Simulation summary

## H-covered Si(001)-2×1, with its top three layers of Ge, reaction H* + H* → H2(g) (recombinative desorption; both atoms leave one Ge atom) with both atoms from the first of two neighbouring top atoms that aren't dimerised (GeH-H and GeH-H), surface cell area 2.36 nm²
r2SCAN+rVV10 results
transition-state interatomic distance of the H–H bond made in the reaction: 1.26 Å
TS bond length of the shorter of the two Ge–H bonds that are cleaved: 1.59 Å
transition-state interatomic distance of the Ge–H bond broken in the reaction, larger of two values: 1.71 Å
lower bound on the magnitude of the imaginary frequency at the transition state: 1105 1/cm